Simulation summary

Compound & Symmetry & Case & Functional & Remark & Computed band gap [eV] \\
\hline
ZrZn & #164 & using the MgZr cell parameters & r2SCAN meta-GGA & - & 0.00 \\
InGaAsBi & #24 & - & HISS & - & 0.00 \\
HgAl2Se2 & R-3m & - & DFT (PBEsol) & doubtful: it relaxed to a cell whose proportions differ from the given one's by over 8% & 1.10 \\
ZnMgS$_2$ & #115 & - & LAK & - & 3.70 \\
Fr2ZnF4 & I4/mmm & - & HSEsol+SOC & - & 6.26 \\
ordered In0.5Ga0.25Al0.25As & #38 & on the lattice of In2GaAlSb4 & HISS+SOC & doubtful: the gap is so narrow that the bands may be crossed or inverted & 0.11 \\
Al$_3$InN$_4$ & #160 & - & PBE0-1/3 & - & 3.83 \\
Al$_4$NbTa$_3$ & #6 & - & HSE06 hybrid DFT & - & 0.00 \\